An In atom (neighbours O at 2.09, 2.18, 2.19, 2.34, 2.34 and 2.40 Å; nearest metal Ga at 2.99 Å; 5.04 Å from the defect) at an O vacancy (charge +1; the missing O was bonded to 2 In and 1 Zn; nearest metals In at 2.1 Å, Zn at 2.5 Å, In at 2.5 Å, Ga at 3.1 Å and Ga at 3.6 Å) in amorphous InGaZnO4 of low density (4.75 g/cm³) was studied in r²SCAN (remark: a learned potential made the glass; this form is never the stable one in HSE06), where its net s spin on the atom (in its PAW sphere) equals 0.008 electrons, its net p spin on the atom (in its PAW sphere) equals 0.006 electrons and its net d spin on the atom (in its PAW sphere) equals 0.001 electrons.